* orthorhombic Ti-V-Mo compound TiV5Mo6 in Immm: r2SCAN resistivity times mean free path along worst axis 7.75 ×10⁻¹⁶ Ω m²
* monoclinic barium iron nitride (BaFeN3) in C2/m: r2SCAN states at the Fermi level 0.19 per eV per atom